HSEsol predicts that 2H-tin disulfide (P-3m1) (remark: the highest polar mode's) has a zone-centre transverse optical phonon frequency of 357 cm-1.